When [WO₂(C₃H₃O₄)₂(H₂O)] in aqueous solution (octahedral, singlet, ligand bound by 3 carboxyl O, protonated at carboxyl O ×2; ligand, in any protonation state: malonate) is calculated with B3LYP-D4/C-PCM with 12 explicit outer waters (remark: a species often fell apart among outer waters), the average W–O(carboxyl) bond length is 2.050 Å, the W–oxo bond length (avg.) is 1.736 Å, the d_avg(W–OH₂) is 2.247 Å, the number of hydrogen bonds donated to outer-sphere water molecules is 3 and the count of accepted hydrogen bonds from outer-sphere water is 6.